{"compound": "α-AlF3(11-20)", "system": "reaction Al(PMe3)2* + 3 F* → Al vacancy + AlF3(PMe3)2(g) at a top Al atom (originally bonded to 5 F), 1.39 nm² cell", "method": "ωB97M-V//r2SCAN+rVV10", "remark": "not checked against measurements; a state may be metastable", "energy cost of releasing the etch product from the surface into the gas phase [eV]": 3.78}
{"compound": "fluorinated m-ZrO2(-111), F areal density 18.0 × 10¹⁴ cm⁻²", "system": "reaction Zr(tfac)3* + F* → Zr vacancy + ZrF(tfac)3(g) (tfac = trifluoroacetylacetonate) at a top Zr atom (originally bonded to 6 F; already out on the surface, 6.4 Å from its lattice site), for a reconstructed variant of the surface, lateral cell area 1.33 nm²", "method": "HSE06-D3(BJ)//r2SCAN+rVV10", "remark": "not checked against measurements; crowded by its periodic images; includes a rearrangement of the surface; the surface has many rebuilt forms, and lower ones may exist; the surface is metastable, as it has a lower form", "energy cost of releasing the etch product from the surface into the gas phase [eV]": 3.56}